Calculated properties

* Mn₂CaAs₂ (P3̄m1, no. 164): DFT (r2SCAN) ρ_calc 4.62 g/cm3, energy relative to the most stable decomposition products -117 meV per atom, energy of cohesion 3.77 eV/atom